Within PET-MAD-S 1.6 (machine-learned potential), Ag3Cu [I4/mmm] is found to have a lowest optical phonon at the zone centre (negative if imaginary) of 105.6 cm⁻¹. Within MACE-MPA-0 (machine-learned potential), Nb2Hf2GeSi [P4mm] is found to have a lowest optical phonon at the zone centre (negative if imaginary) of 78.33 cm⁻¹.